First-principles data

## gas-phase addition of CH₃OH to rhodium mono(acetylacetonate) producing RhH(CH₃O)(acac), acac: acetylacetonate
transition-state theory with Eckart tunneling on PBE0-D3(BJ)//ωB97X-D3(BJ) results
remark: the same calculation in ωB97M-V missed its lab check on rates; a ground state's spin is unsure; needs a change of spin, so may be far slower; may be far slower at low pressure
log10 k_HPL (singlet pathway, T = 100 °C, k in cm³/molecule/s): -13.2
log10 k_HPL (singlet pathway, T = 200 °C, k in cm³/molecule/s): -13.7
log10 k_HPL (singlet pathway, T = 300 °C, k in cm³/molecule/s): -14.0
log10 k_HPL (singlet pathway, T = 400 °C, k in cm³/molecule/s): -14.1

## gaseous WF2Cl3⁻, triplet, anion of: trichlorodifluorotungsten
ωB97X-D3(BJ) results
lowest Hirshfeld spin population (Nα − Nβ) on one Cl atom: 0.07
maximum Hirshfeld spin population on a single Cl atom: 0.11

## the reaction Ir(C2H4)2(Cp)* → Ir(cyclo[CCHCHCHCH])(C2H4)2* + H* on Ir(111)
r2SCAN+rVV10//rev-vdW-DF2 results
remark: this method puts whole depositions too far uphill
ΔrE for separately adsorbed species: -3.01 eV

## monoclinic HfO2 (P21/c), Mo on Hf's site, charge -2, spin 1, about C1 symmetry, nucleus: O with 3 Hf at 2.07 to 2.12 Å, 2.65 Å from the atom with the most spin
r2SCAN on HSE06 geometries results
remark: this charge is never the stable one
¹⁷O NQCC: 1.40 MHz
net spin within the atom's Voronoi cell: 0.052 electrons

## indium gallium oxide (amorphous, 1 In per 1 Ga), O atom (bonded to 1 In and 2 Ga; 3.18 Å from the defect) at an O vacancy holding one H (charge -1; as H on metal; the missing O was bonded to 1 In and 2 Ga; nearest metals In at 1.5 Å, Ga at 1.7 Å, Ga at 2.7 Å, Ga at 3.5 Å and In at 3.7 Å)
LAK on r2SCAN geometries results
remark: such values missed their lab check; a learned potential made the glass; metals trap two of the electrons, and in HSE06 such forms are almost never as stable as charge +1
C_Q (e²qQ/h) of ¹⁷O: 3.80 MHz

## adsorbate-free Cu(111) against model SiOCH (methylated a-SiO₂, 2.8 Si-bound CH₃ and 1.4 OH per square nanometre), initial uptake of bis(ethylcyclopentadienyl)ruthenium after the inhibitor acetic acid (100 Pa; a layer with a one-molecule gap in each cell wherever it stays, which leaves SiOCH with none), precursor at 10 Pa
transition-state theory on r2SCAN+rVV10 (no better than guessing on published processes) results
remark: this method missed its lab check on sticking probabilities; first steps on ideal surfaces, not a film's selectivity; one patch of a glass that a learned potential made; the slab may have a lower form; this approach missed its lab check on selectivity; uptake on Cu(111) is rough; uptake on SiOCH may be too high
orders of magnitude by which uptake on Cu(111) is faster than on SiOCH at 250 °C: 5.5
orders of magnitude by which uptake on Cu(111) is faster than on SiOCH at 350 °C: 3.9

## amorphous In-Ga-Zn-O (In:Ga:Zn = 1:3:6), Zn atom (bonded to 4 O; 3.89 Å from the defect) at interstitial H (charge +1; as a hydroxyl; nearest metals Ga at 2.4 Å, Zn at 2.6 Å, Zn at 2.7 Å, Zn at 2.8 Å and Ga at 3.2 Å)
DFT-r2SCAN results
remark: such values missed their lab check; a learned potential made the glass
⁶⁷Zn quadrupole coupling C_Q (eQV_zz/h): 15.7 MHz
quadrupole asymmetry parameter η: 0.50

## indium zinc oxide (amorphous, 1 In per 2 Zn), Zn atom (bonded to 4 O; 3.80 Å from the defect) at interstitial H (charge -1; as H on metal; nearest metals Zn at 1.7 Å, Zn at 1.8 Å, In at 2.1 Å, Zn at 3.1 Å and Zn at 3.7 Å)
DFT-r2SCAN results
remark: such values missed their lab check; a learned potential made the glass; usually not the lowest form at this charge; the sign means little, as η is near 1
⁶⁷Zn quadrupole coupling C_Q (eQV_zz/h): 17.1 MHz
quadrupole asymmetry parameter η: 0.93

## one Pb atom on defect-free freestanding single-layer 1T-SnS₂
HSE06+rVV10 on r2SCAN+rVV10 geometries results
remark: not checked against measurements; may not be converged; the highest hop lies on one face, not in the crossing
out-of-plane migration barrier through the layer from the landing site: 1.89 eV

## the gas-phase ligand exchange Pt(acac)2 + SiH2Cl2 → Pt(acac)Cl + SiH2ClOC(CH3)(CHC(CH3)(O)), acac: acetylacetonate
PW6B95-D3(BJ)//ωB97X-D3(BJ) results
remark: not checked against measurements
ΔHTS (298 K, singlet, step 2 of 2, vs. separated reactants): 77.9 kJ mol⁻¹

## short-circuited NiAl/BaTiO₃/NiAl (001) heterostructure with Ni-terminated NiAl and with BaTiO₃ in the tetragonal P4mm phase, 16 cation planes thick, ending in TiO2 below and BaO above, CsCl-type NiAl strained to fit the film, abrupt single-domain model, polarized toward the top interface
r2SCAN+rVV10 results
remark: not checked against measurements; a band edge is near the Fermi level in r2SCAN+rVV10, so carriers may spill into the film
zero-field polarization Pz of the local structure in the middle of the film: 34.0 μC/cm2
D-field in the middle of the film: 34.0 μC/cm2

## CH₂NH₂ adsorbed on Al-terminated γ-TiAl(110)
rev-vdW-DF2 results
nearest-neighbour C_ads–Al_surf distance: 2.05 Å
nearest-neighbour N_ads–Al_surf distance: 2.03 Å
r(C–H) within the adsorbate: 1.10 Å
r(C–N) within the adsorbate: 1.51 Å
r(N–H) within the adsorbate: 1.03 Å

## Mn at the coincidence boundary between Ru (0001) and trigonal α-quartz SiO₂ (0001) terminated by O, one solute atom per 0.82 nm², matched at 13:4 surface cells, rotated by 13.9°, SiO2 strained by -0.9% and -0.9%
DFT-PBEsol results
remark: the same calculation in r2SCAN missed its lab check; an idealized interface, with no sites tried inside the SiO2; the fracture surfaces are metastable; the bare oxygen-rich face may have a lower form
ΔW_sep per solute atom (Rice-Wang), solute on the Ru fracture surface, negative for embrittlement: 0.54 eV

## gas-phase reaction Hf(N(CH3)2)3Cp → Hf(N(CH3)2)2Cp + N(CH3)2
optB88-vdW//PBE0-D3(BJ) results
remark: not checked against measurements
ΔH_rxn at 298 K: 364.5 kJ mol⁻¹

## bare W(110) versus amorphous Si₃N₄ with 4.3 NH₂ and 4.3 NH per nm², initial uptake of tetraisopropoxohafnium after the inhibitor aniline (100 Pa; a full layer wherever it stays), precursor at 10 Pa
transition-state theory on optB88-vdW//r2SCAN+rVV10 (no better than guessing on published processes) results
remark: r2SCAN+rVV10 missed its lab check on sticking probabilities; first steps on ideal surfaces, not a film's selectivity; one patch of a glass that a learned potential made; the slab has a lower form; this approach missed its lab check on selectivity; uptake on W(110) may be too high
orders of magnitude by which uptake on W(110) is faster than on Si₃N₄ at 150 °C: 0.0
orders of magnitude by which uptake on W(110) is faster than on Si₃N₄ at 250 °C: 0.0
orders of magnitude by which uptake on W(110) is faster than on Si₃N₄ at 350 °C: 0.2

## N occupying the oxygen site in amorphous 4:1:1 In-Ga-Zn oxide, charge 0, with N bonded to In at 2.13 Å, In at 2.13 Å, In at 2.14 Å
DFT-r2SCAN results
remark: a learned potential made the glass
q_Bader of that N: -1.15 e

## fcc Cu Σ9 (221)[11̄0] symmetrical tilt grain boundary containing Mo, substituting for Cu, 2.61 solute atoms per nm²
DFT-r2SCAN results
remark: the functionals differ on the solute's moment
μ(Mo solute): 0.68 μB

## gas-phase reaction AuCl(PF3) → AuCl + PF3
a collision-limit estimate on r2SCAN-D4//PBE0-D3(BJ) results
remark: not checked against measurements
upper-limit estimate of log10(k∞ / s⁻¹) at T = 200 °C: -9.7
upper-limit estimate of log10(k∞ / s⁻¹) at T = 300 °C: -4.8
upper-limit estimate of log10(k∞ / s⁻¹) at T = 400 °C: -1.4

## vacancy-compensated Dy-doped Pca2₁ HfO₂, Dy on 18.8% of cation sites and vacancies on 4.69% of O sites, stress-free, one quasi-random Hf26Dy6O61 cell, single domain, axis 1 the long one and 3 along the polarization as counted from fluorite
r2SCAN+rVV10 results
remark: not checked against measurements; the polar phase is strongly distorted
stiffness coefficient C11: 356 GPa
stiffness coefficient C22: 405 GPa
stiffness coefficient C33: 403 GPa
stiffness coefficient C23: 138 GPa
stiffness coefficient C13: 121 GPa
stiffness coefficient C12: 132 GPa

## hydrogenated amorphous silicon carbonitride (SiCN:H) with 39% H (modelled as Si36N22C28H54), reaction Si-N + NH3 → Si-NH2 + H-N of one molecule with one Si-N bond, at one 1.72 Å bond picked as typical, with the attacked Si bonded to 2 N and 2 C, and the leaving N to 3 Si at angles of 113° and 121° to the bond, in the product
r2SCAN+rVV10 results
remark: the glass is a bond-switching model; other bonds change too; the attacked bond doesn't fully break
Si–N distance (attacked atom to leaving atom): 1.84 Å
distance between the attacked Si and the N of the molecule: 2.10 Å
N–H distance (N from the molecule, H the transferred atom): 3.18 Å
distance between the leaving-group nitrogen and the transferring hydrogen: 1.02 Å

## gas-phase reaction CH3C(O)NCH2 → CH3CO + CH2N
optB88-vdW//PBE0-D3(BJ) results
remark: not checked against measurements
ΔH_rxn at 298 K: 295.5 kJ mol⁻¹

## one Ru atom on free-standing monolayer 1H-MoS2 with three empty S columns about one ring
rev-vdW-DF2 on r2SCAN+rVV10 geometries results
remark: not checked against measurements; assumes that the spin changes freely; leaving the opening costs more
out-of-plane migration barrier through the layer from the landing site: 0.93 eV

## amorphous In-Ga-Zn-O (In:Ga:Zn = 3:1:1), O atom (of a hydroxyl; neighbours Zn at 2.11 Å (which has 4 O), In at 2.26 Å (6 O), In at 2.28 Å (5 O); H at 0.977 Å; 0.98 Å from the defect) at interstitial H (charge +1; as a hydroxyl; nearest metals In at 2.6 Å, In at 2.7 Å, Zn at 2.9 Å, In at 2.9 Å and In at 3.1 Å)
r2SCAN ΔSCF results
remark: a learned potential made the glass; without the cell's charged background, about 0.2 eV higher per unit of positive charge
O 1s BE shift vs. mean O BE of the defect-free film: 1.76 eV

## YAG (Al₅O₁₂Y₃) (Ia3̄d, no. 230), S_O
G0W0@r2SCAN + r2SCAN relaxation energies results
remark: the host's gap may be too narrow; not converged with the cell's size; not checked against measurements
(0/+2) CTL above the VBM: 2.31 eV